Computed values

compound; symmetry; system; method; remark; result
tetragonal Ru5Co3Ge2Si6; P4mm; Ni_Si defect (site 4 of 6), Ni doping level: 16.7%; DFT (PBEsol); -; "DOS within ~0.4 eV of EF 0.606 states/eV per atom; DOS spin polarization near EF -13.62 %; largest on-site spin moment 0.747 μB"
trigonal ordered Cs0.5Rb0.5Te0.5Se0.5; P3m1; V_Se^× defect, 36-atom supercell, elemental reference states; AM05; doubtful: it includes the strain energy of another functional's geometry; defect formation enthalpy ΔHf 0.70 eV
tetragonal Ta4W; I4/m; (100) facet, slab thickness = 10.9 Å; DFT-LDA; -; DOS within ~0.2 eV of EF 1.044 states/eV per atom
trigonal La5YO9; P31m; Sc_La defect (7-fold site), substitution level 1/10; evGW0@r²SCAN; -; "computed widest band gap in the vicinity of the Fermi level 5.737 eV; computed gap between the highest occupied and lowest unoccupied levels 5.737 eV"
orthorhombic Cr2CuC; Pmmn; -; DFT (PBEsol); -; frequency of the highest optical mode at Γ in the computed cell 731.7 cm-1
orthorhombic MnFePtNi5; Pmmm; Re_Mn defect, substitution level 1/4; PET-OMat-S (machine-learned potential); -; energy of substitution 0.88 eV
orthorhombic Ga3Al4N3As4; Imm2; Si_As defect (site 2 of 4), Si doping level: 12.5%; DFT-LDA; -; DOS within ~0.4 eV of EF 0.147 states/eV per atom
orthorhombic Co5Ni3B4; Amm2; -; DFT (r2SCAN); -; "DOS within ~0.4 eV of EF 0.657 states/eV per atom; DOS spin polarization near EF -51.33 %; largest on-site spin moment 1.509 μB"
cubic BaCaCoWO6; F-43m; -; DFT (r2SCAN); -; net magnetization 0.30 μB/atom
tetragonal Sc2Zn2Sn; P4/mbm; (100) facet, slab thickness = 13.6 Å; r²SCAN+SOC; doubtful: it includes the strain energy of another functional's geometry; surface energy γ 1.30 J m⁻²
trigonal MnTa2S4Se2; P3m1; -; r²SCAN+rVV10; not the ground state; "cell parameter a 3.352 Å; lattice constant c 18.97 Å"
tetragonal YSc4Pd5; P4/mmm; (110) facet, slab thickness = 7.0 Å; HISS; doubtful: it includes the strain energy of another functional's geometry; surface energy γ 1.21 J m⁻²
tetragonal ordered Mg0.5Hg0.25Zn0.25Se; I-42m; -; DFT (PBEsol); -; "mh* (harmonic average over directions) 0.278 mₑ; Voigt–Reuss–Hill shear modulus 17.16 GPa; Young's modulus (Voigt–Reuss–Hill average) 46.47 GPa; single-crystal elastic constant C11 67.30 GPa; single-crystal elastic constant C12 47.40 GPa"
hexagonal Ti3Ni3Ge2Si; P-62m; -; DFT (r2SCAN); -; "cell parameter a 6.175 Å; lattice constant c 3.657 Å"
HfPd2Cu; I4/mmm; (100) surface, 7.9 Å film; hybrid DFT (HSE06); -; work function Φ 4.12 eV
monoclinic ordered W0.5Mo0.5S1.5Te0.5; Cm; -; PET-MAD-S 1.6+D3(BJ) (machine-learned potential); -; B0 53 GPa